First-principles data

trigonal Sr3SeTe2 (space group P-3m1) by MACE-MPA-0 (machine-learned potential) (remark: without LO-TO splitting) => highest-frequency Γ mode without LO–TO splitting 159 cm^-1
orthorhombic ZnNiO2 (space group Pmmm) by HSE06 hybrid DFT => net magnetization 0.00 Bohr magnetons per atom